Simulation summary

DFT-r2SCAN gives YZrRh2 in P4/mmm, no. 123 a N(EF) of 0.72 per eV per atom.
DFT-r2SCAN predicts that Cu2VTe3 in C2/m, no. 12 has a N(EF) of 0.29 per eV per atom.